Calculated properties

Task: estimate the TPSSh result for monoclinic CuNCO (space group P2_1/m, #11) (under biaxial strain of -0.75% in the (001) plane).
Answer: calculated E_gap 3.94 eV

Task: estimate the LDA result for tetragonal Fe2TiScC (space group P4/mmm, #123) (same cell size and shape as ScMnFe2C).
Answer: calculated E_gap 0.00 eV

Task: estimate the HSE result for orthorhombic VInO4 (space group Cmcm, #63).
Answer: calculated E_gap 4.83 eV

Task: estimate the PBEsol+DMFT result for Ba3NbFe2S9 (space group P-3m1) (at 1 GPa).
Answer: calculated E_gap 0.00 eV